r2SCAN+U predicts that orthorhombic Ni2CoO2(BO3) (Pbam, #55) has a calculated least direct gap of 1.98 eV.
HSE06 hybrid DFT predicts that monoclinic NaFe(SeO4)2 (C2/m, #12) has a calculated least direct gap of 3.62 eV.
r2SCAN+U predicts that monoclinic Cs8Fe2O7 (P21/c, #14) has a calculated least direct gap of 2.28 eV.
HSE06 hybrid DFT predicts that monoclinic K2PaIr3O12 (C2, #5) has a calculated least direct gap of 0.65 eV.
HSE06 hybrid DFT gives Rb5CrCl8 (Cmmm) a calculated least direct gap of 4.32 eV.
HSE06 hybrid DFT predicts that tetragonal SrGaAlSe4 (P4/nbm, #125) has a calculated least direct gap of 3.08 eV and a calculated band gap with spin-orbit coupling of 2.72 eV.
r2SCAN meta-GGA predicts that orthorhombic CsBiMgF6 (Imma, #74) has a calculated least direct gap of 4.69 eV and a calculated band gap with spin-orbit coupling of 3.90 eV.
HSE06 hybrid DFT gives KAlSn2F8 (P-1) a calculated least direct gap of 5.20 eV, a calculated band gap with spin-orbit coupling of 4.98 eV and a calculated least direct gap with spin-orbit coupling of 5.18 eV.
HSE06 hybrid DFT predicts that tetragonal S12A7 (I-4, #82) has a calculated least direct gap of 2.84 eV and a calculated band gap with spin-orbit coupling of 2.83 eV.
HSE06 hybrid DFT predicts that CoSI (C2/m) has a calculated least direct gap of 1.69 eV, a calculated band gap with spin-orbit coupling of 1.13 eV and a calculated least direct gap with spin-orbit coupling of 1.64 eV.
HSE06 hybrid DFT predicts that tetragonal Cs3CuF7 (P4/mbm, #127) has a calculated least direct gap of 0.45 eV.
HSE06 hybrid DFT gives triclinic C17H19N (P-1, #2) a calculated least direct gap of 4.92 eV and a calculated band gap with spin-orbit coupling of 4.73 eV.
HSE06 hybrid DFT gives monoclinic Tl3PuS3 (P21/m, #11) a calculated least direct gap of 1.45 eV.
HSE06 hybrid DFT gives CsSbClF3 (I-42m) a calculated least direct gap of 4.80 eV, a calculated band gap with spin-orbit coupling of 4.59 eV and a calculated least direct gap with spin-orbit coupling of 4.59 eV.
HSE06 hybrid DFT gives orthorhombic CaAg2TeS4 (Imma, #74) a calculated least direct gap of 0.46 eV, a calculated band gap with spin-orbit coupling of 0.26 eV and a calculated least direct gap with spin-orbit coupling of 0.48 eV.
HSE06 hybrid DFT predicts that Rb3Mg2USe6 (C2/m) has a calculated least direct gap of 2.32 eV.
HSE06 hybrid DFT predicts that Cs3Pb2I2Br5 (I4/mmm) has a calculated least direct gap of 2.52 eV, a calculated band gap with spin-orbit coupling of 1.54 eV and a calculated least direct gap with spin-orbit coupling of 1.54 eV.
HSE06 hybrid DFT gives Ce2(CN2)NBr (Cmmm) a calculated least direct gap of 1.99 eV.
HSE06 hybrid DFT gives triclinic C18H28CuN6O10 (P-1, #2) a calculated least direct gap of 2.25 eV.
HSE06 hybrid DFT gives orthorhombic La3RhO7 (Cmcm, #63) a calculated least direct gap of 1.24 eV.
HSE06 hybrid DFT gives Sc2Ni2BiSb (Pm) a calculated least direct gap of 0.32 eV, a calculated band gap with spin-orbit coupling of 0.24 eV and a calculated least direct gap with spin-orbit coupling of 0.25 eV.
HSE06 hybrid DFT predicts that Na2ZrTeS2 (C2/m) has a calculated least direct gap of 2.00 eV, a calculated band gap with spin-orbit coupling of 1.59 eV and a calculated least direct gap with spin-orbit coupling of 1.93 eV.
HSE06 hybrid DFT predicts that triclinic Rb2NbSe3 (P-1, #2) has a calculated least direct gap of 2.04 eV and a calculated band gap with spin-orbit coupling of 1.89 eV.
r2SCAN+U predicts that tetragonal Ra2YUO6 (I4/m, #87) has a calculated least direct gap of 2.84 eV and a calculated band gap with spin-orbit coupling of 2.59 eV.